Simulation summary

calcium tin germanide (Ca6Sn2Ge) in P-62m; r2SCAN meta-GGA; bulk over shear modulus 1.44; longitudinal sound speed 4.69 km/s; transverse sound speed 2.81 km/s; mean sound speed 3.11 km/s; Debye temperature 296 K; minimum lattice thermal conductivity 0.58 W/(m K)
gadolinium chloride in Cmcm; r2SCAN+rVV10 shifted to the HSE06 gap; refractive index at long wavelengths 1.91; electronic permittivity 3.66; refractive index at 589 nm 1.95; birefringence at long wavelengths 0.088; birefringence at 589 nm 0.095; Abbe number 38
As1 Cs2 S5 in P-1; r2SCAN+rVV10; theoretical least direct gap 2.29 eV
Mg5Pt2AgIn2 intermetallic in P4/mbm; r2SCAN meta-GGA; resistivity times mean free path along worst axis 18.8 ×10⁻¹⁶ Ω m²
TiV2Mn3 in P4/mmm; r2SCAN meta-GGA; formation energy -0.20 eV per atom
Ba2PCl in R-3m; r2SCAN+rVV10; mean Bader basin volume (Ba) 29.8 Å³; mean Bader basin volume (P) 43.0 Å³; mean Bader basin volume (Cl) 36.6 Å³
ScZnGa intermetallic in P63mc; r2SCAN meta-GGA; width of hyperbolic range 0.02 eV; mean interband ε2 from 800 to 2500 nm 24
ScCu4Ga2 in R-3m; r2SCAN meta-GGA; field gradient Vzz (Sc) -1.73 ×10²¹ V/m²; field gradient's asymmetry (Sc) 0.00; quadrupole coupling size (Sc) 9.19 MHz; highest NQR line (Sc) 1.97 MHz; field gradient Vzz (Ga) 1.36 ×10²¹ V/m²; field gradient's asymmetry (Ga) 0.00
Ba3As2 in I-42d; HSE06 hybrid DFT; theoretical band gap with spin-orbit coupling 0.51 eV
C8H10F3N3O3 in P-1; r2SCAN+rVV10; mean Bader charge (C) 0.95 e; mean Bader charge (H) 0.21 e; mean Bader charge (O) -1.23 e; mean Bader charge (N) -1.34 e; mean Bader charge (F) -0.68 e
C2 Cl5 Pr4 in Immm; r2SCAN meta-GGA; absorption of a small sphere in water (400 to 700 nm) 11 μm²/μm³; absorption of a small sphere in water (700 to 1350 nm) 6.0 μm²/μm³
Sr4Ca4Mn7TiO24 in Cm; r2SCAN+U; hole mass (along b) 1.1 m_e; hole mass (along a) 1.2 m_e
copper titanium vanadium sulfide (Cu15Ti2V3S20) in P-42m; r2SCAN meta-GGA; volume 19.8 Å³ per atom
Mn4Ni4Pt5 intermetallic in I4/m; r2SCAN meta-GGA; sizes of spin moments (with spin-orbit coupling, Mn) 3.87 μB; sizes of spin moments (with spin-orbit coupling, Ni) 0.68 μB
PdUSe3 in Pnma; r2SCAN meta-GGA; absorption of a small sphere in water (400 to 700 nm) 14 μm²/μm³; absorption of a small sphere in water (700 to 1350 nm) 3.9 μm²/μm³
Ce4NpO10 in I4/mmm; HSE06 hybrid DFT; theoretical least direct gap 2.05 eV